Simulation summary

| Compound | Space group | System | Theory | Remark | Result |
|---|---|---|---|---|---|
| monoclinic BiCuCl4 | C2/m, no. 12 | - | DFT (LDA) | doubtful: it relaxed to a cell whose proportions differ from the given one's by over 8% | lowest zone-center optical phonon frequency (negative if imaginary) 14.80 1/cm |
| trigonal Al3PAs2 | P3m1, no. 156 | - | DFT-PBEsol | - | lowest zone-center optical phonon frequency (negative if imaginary) 66.56 1/cm |
| tetragonal PaBr4 | I41/amd, no. 141 | - | DFT-PBEsol | - | lowest zone-center optical phonon frequency (negative if imaginary) 11.29 1/cm |
| rhombohedral AlGa2ScO6 | R3, no. 146 | - | DFT (LDA) | - | lowest zone-center optical phonon frequency (negative if imaginary) 179.5 1/cm |
| rhombohedral ordered InTe0.5Se0.5 | R3m, no. 160 | - | optB86b-vdW | - | lowest zone-center optical phonon frequency (negative if imaginary) 33.42 1/cm |
| monoclinic ordered In0.375Al0.625N | Pm, no. 6 | - | DFT-r2SCAN | - | lowest zone-center optical phonon frequency (negative if imaginary) 82.42 1/cm; mean high-frequency relative permittivity 5.168; long-wavelength index of refraction (isotropic average) 2.273 |
| orthorhombic ordered InP0.25Sb0.75 | Amm2, no. 38 | - | PET-OMat-S (machine-learned potential) | - | lowest zone-center optical phonon frequency (negative if imaginary) 15.93 1/cm |
| GeSi3O8 | Cmmm | +1.5% biaxial strain in the (010) plane | PET-MAD-S 1.6 (machine-learned potential) | - | lowest zone-center optical phonon frequency (negative if imaginary) 227.3 1/cm |
| trigonal AlScCu2O4 | P-3m1, no. 164 | on the lattice of Cu2GaAlO4 | DFT-PBEsol | - | lowest zone-center optical phonon frequency (negative if imaginary) 44.82 1/cm; mean high-frequency relative permittivity 6.276 |
| orthorhombic MnBeSeS | Pmm2, no. 25 | - | SevenNet-l3i5 (machine-learned potential) | not the ground state | lowest zone-center optical phonon frequency (negative if imaginary) 102.3 1/cm |
| AgLiCl2 | R-3m | +1% uniaxial strain along [0001], other dimensions held | DFT-PBEsol | - | lowest zone-center optical phonon frequency (negative if imaginary) 80.42 1/cm |
| monoclinic CdSnGe2N4 | Cm, no. 8 | - | PET-MAD-S 1.6 (machine-learned potential) | - | lowest zone-center optical phonon frequency (negative if imaginary) -81.32 1/cm |
| rhombohedral ZrSrN2 | R-3m, no. 166 | -2.4% biaxial strain in the (0001) plane | DFT (LDA) | - | lowest zone-center optical phonon frequency (negative if imaginary) 127.9 1/cm |
| trigonal ordered Cd0.5Hg0.5Te | P3m1, no. 156 | at 2 GPa | DFT (LDA) | - | lowest zone-center optical phonon frequency (negative if imaginary) 19.02 1/cm |
| InNaO | P4/mmm | - | DFT (LDA) | - | lowest zone-center optical phonon frequency (negative if imaginary) 90.73 1/cm |
| cubic ordered K0.5Rb0.5Au | Fm-3m, no. 225 | -0.8% biaxial strain in the (001) plane | DFT-PBE | - | lowest zone-center optical phonon frequency (negative if imaginary) 30.40 1/cm |